Simulation summary

H-terminated Si(110) (one H per surface Si atom), etch step (*Si)(*SiH)2SiH + HF(g) + H2O(g) → (*SiH)2SiHF + *SiH + H2O(g) (HF breaking the Si-Si back bond, with H2O as the proton's relay), 1.25 nm² surface cell
functional: r2SCAN+rVV10
remark: this method missed its lab check on barriers; a higher saddle may lie on the way; the saddle covers only part of the step
energy barrier from the adsorbed reactants to the transition state: 1.77 eV
ΔE_TS vs. isolated reactants: 1.05 eV
ΔE‡_rev (adsorbed products → TS): 1.94 eV

SiO2(101) (α-cristobalite, 4.9 surface Cl/nm²), reaction aniline → NHPh* + H* (by N-H scission, opening one of the surface's Si-O bonds), 1.63 nm² supercell
functional: r2SCAN+rVV10
remark: this method missed its lab check on barriers
E_a from the adsorbed state: 1.74 eV
saddle-point energy relative to the isolated reactants: 1.32 eV

amorphous Si3N4 with 4.3 NH2 and 4.3 NH per nm², reaction N-H* + AlHMe2 → N-AlHMe* + CH4 (AlHMe2 = hydridodimethylaluminium), 1.16 nm² cell
functional: optB88-vdW//r2SCAN+rVV10
remark: r2SCAN+rVV10 missed its lab check on barriers; a higher saddle may lie on the way; its edge-sharing tetrahedra may be unusually reactive; one patch of a glass that a learned potential made; the slab has a lower form
E_a from the adsorbed state: 1.21 eV
saddle-point energy relative to the isolated reactants: -0.63 eV

Si0.5Ge0.5(100)-2×1 capped with one H per dimer atom, etch step (*Ge)2(*SiH)GeF + HF(g) → (*Ge)2GeF2 + *SiH2 (HF breaking the Ge-Si dimer bond), 1.22 nm² surface cell
functional: ωB97M-V//r2SCAN+rVV10
remark: r2SCAN+rVV10 missed its lab check on barriers; one random arrangement of the alloy
intrinsic activation energy (relative to the adsorbed reactant): 1.72 eV
ΔE_TS (relative to the separated reactants): 1.26 eV
backward reaction barrier: 2.11 eV